When FeCo₄Sn₅ (space group P4/mmm, no. 123) is calculated with PBEsol, the density ρ is 9.810 g/cm3, the average nearest-neighbor distance ⟨dNN⟩ is 2.678 angstrom, the cell length a is 3.114 angstrom, the lattice parameter c is 15.45 angstrom and the average distance from the Sn site to its 8 nearest neighbors is 2.690 angstrom. We ran PBEsol on Fe₄S₅ (space group Cmcm, no. 63) and found that its V/N is 13 Å³/atom. When Cd₂Zn₄STe₂Se₃ (space group Cm, no. 8) (-3% (001) biaxial strain) is calculated with PBEsol, the mean in-plane normal stress in the tension-positive convention is -3.404 GPa. We ran HISS on Pd₂CuGa (space group P4/mmm, no. 123) (-1.6% (001) biaxial strain) and found that its V/N is 14 Å³/atom. When C₁₅H₁₀O₂ (space group P1̄, no. 2) (at a pressure of 2 GPa) is calculated with HSE06+D3(BJ), the calculated band gap Eg is 2.3 eV. We ran HISS on V₂CrMn (space group P4/mmm, no. 123) and found that its elastic stiffness coefficient c13 is 145.2 GPa, its elastic stiffness coefficient c33 is 529.9 GPa, its elastic stiffness coefficient c44 is 15.70 GPa, its Voigt-Reuss-Hill Poisson ratio ν_VRH is 0.396, its longitudinal sound velocity vl (polycrystalline) is 6.831 km/s and its speed of sound (shear waves, polycrystal) is 2.832 km/s. We ran HSE06 on Pb2HfO4 (space group I4/mmm) (at 15 GPa) and found that its V/N is 14 Å³/atom. We ran PBEsol on Na₃ClBr₂ (space group P3̄m1, no. 164) and found that its V/N is 25 Å³/atom. We ran PBEsol+DMFT on V₅Se₂S₂ (space group C2/m, no. 12) (+1.2% (001) biaxial strain) and found that its largest persistent d-electron local moment in the paramagnet is 0.344 μ_B, its highest instantaneous on-site magnetic moment of the d electrons is 1.912 μ_B and its quasiparticle mass enhancement factor m*/mb is 1.377. We ran BLYP on Y2AgCd (space group P4/mmm) (+3.6% biaxial strain in the (001) plane, other dimensions held) and found that its density of states N(E) averaged over approximately EF ± 0.2 eV is 1.081 states/eV per atom, its mean carrier speed at the Fermi energy is 2.606 10⁵ m/s, its strain energy per atom is 25.88 meV atom⁻¹ and its mean in-plane normal stress in the tension-positive convention is 3.987 GPa. We ran MACE-MPA-0 (machine-learned potential) on Pb₂SnHgSe₄ (space group P2/m, no. 10) and found that its K0 is 46 GPa. We ran r2SCAN on Mo₂WRu₄Co (space group C2/m, no. 12) (at a pressure of 5 GPa) and found that its d_max from Ru to its first coordination shell is 2.706 angstrom and its volume change is -1.565 %. When CdZrF6 (space group P-31c) is calculated with HSE06, the calculated band gap Eg is 8.1 eV. We ran LDA on Mo4ReS6Te4 (space group R3m) and found that its density of states N(E) averaged over approximately EF ± 0.4 eV is 0.281 states/eV per atom. When MgCdZn₂O₄ (space group I4̄m2, no. 119) is calculated with MACE-MPA-0 (machine-learned potential), the frequency of the lowest Γ-point optical mode (negative values denote imaginary frequencies) is 99.36 1/cm. We ran PBEsol on ZrPdCuTl (space group F-43m) and found that its E_form is -0.3 eV atom⁻¹. We ran RS-DDH on Ba2OPo (space group P4/nmm) and found that its calculated band gap Eg is 2.7 eV. We ran LDA on TiTaMoCo (space group Imm2, no. 44) (remark: doubtful: it includes the strain energy of another functional's geometry) and found that its E_form is -0.1 eV atom⁻¹. When Mg₂CdHgSe₄ (space group I4̄2m, no. 121) is calculated with r2SCAN, the E_form is -1.0 eV atom⁻¹. We ran PBEsol on Heusler-type Mn₃Si ((001) biaxial strain, ε∥ = +1%, ε⊥ = 0) (remark: doubtful) and found that its magnetization M is 0.3 μ_B/atom. When SrCuCrS₃ (space group P2₁/m, no. 11) (uudd state) is calculated with WC, the magnetization M is 0.0 μ_B/atom. We ran PBEsol on Na2TlInI4 (space group Imma) and found that its V/N is 37 Å³/atom. We ran r2SCAN+rVV10 on 1T-TaSe₂ and found that its density ρ is 8.427 g/cm3, its average nearest-neighbor distance ⟨dNN⟩ is 2.597 angstrom, its cell length a is 3.493 angstrom, its lattice parameter c is 6.320 angstrom and its average distance from the Se site to its 3 nearest neighbors is 2.597 angstrom. Measurements on it find a density of 8.569 g/cm³ (1T) and a = 3.48 Å (CdI2 type). We ran HSE06+D3(BJ) on C₂H₆N₁₀S₂ (space group P1̄, no. 2) (at a pressure of 4.5 GPa) (remark: doubtful: the cell isn't fully relaxed) and found that its V/N is 9 Å³/atom.